DFT results

compound & symmetry & system & theory & remark & result \\
\hline
Zr2MoAg & P4/mmm, tetragonal & - & DFT (LDA) & - & volume per atom 18.3 Å^3/atom \\
UCo4Al & F-43m & - & rVV10 & - & volume per atom 13.4 Å^3/atom \\
Pd3Ge & I4/mcm, tetragonal & under 9 GPa pressure & DFT-PBEsol & - & volume per atom 13.9 Å^3/atom \\
Pb3Nb2TiO9 & P-3m1 & - & optB86b-vdW & doubtful: it includes the strain energy of another functional's geometry & enthalpy of formation -2.35 eV atom⁻¹ \\
MoReS4 & P21/m, monoclinic & - & r2SCAN+D3(BJ) & - & volume per atom 18.1 Å^3/atom \\
lanthanum polonide & Fm-3m, cubic & - & DFT-PBEsol & - & C44 5.48 GPa; ν_VRH 0.343 \\
NbCo3 & I4/mmm & at 6 GPa & PBEsol+SOC & - & D(E) averaged from about 0.2 eV below to about 0.2 eV above E_F 1.121 states/eV per atom; largest atomic spin magnetic moment 0.801 Bohr magnetons; largest orbital moment magnitude on any atom 0.039 Bohr magnetons \\
Sr2AuAsO6 & C2/m, monoclinic & -1.5% (010) biaxial strain & DFT-r2SCAN & - & hole effective mass (harmonic mean over directions) 2.708 m₀; strain energy per atom 4.478 meV atom⁻¹; average in-plane normal stress (+ tensile, − compressive) -3.389 GPa \\
La5RuSe4 & I4/m, tetragonal & - & DFT-r2SCAN & - & D(E) averaged from about 0.2 eV below to about 0.2 eV above E_F 0.810 states/eV per atom \\
Mg2CdZn2Se5 & I-4m2, tetragonal & - & SevenNet-0 (machine-learned potential) & - & enthalpy of formation -0.91 eV atom⁻¹ \\
barium manganite & P-3m1, trigonal & - & DFT-PBEsol & not the ground state & enthalpy of formation -2.32 eV atom⁻¹ \\
Ni3AgSn2Sb & Cm, monoclinic & under 4 GPa pressure & WC & - & D(E) averaged from about 0.2 eV below to about 0.2 eV above E_F 0.461 states/eV per atom \\
vacancy-ordered double perovskite Rb2SeBr6 & - & - & DFT-r2SCAN & doubtful & hole effective mass (harmonic mean over directions) 1.124 m₀ \\
CuSn3O4 & I4mm & - & rVV10 & not the ground state & D(E) averaged from about 0.2 eV below to about 0.2 eV above E_F 0.247 states/eV per atom; spin polarization near E_F 17.94 %; largest atomic spin magnetic moment 0.371 Bohr magnetons \\
TiNb2 & Cmcm & - & SevenNet-l3i5 (machine-learned potential) & - & volume per atom 17.8 Å^3/atom \\
LiNbFeSn & F-43m, cubic & +0.5% (001) biaxial strain & r2SCANh & - & calculated electronic band gap 1.31 eV \\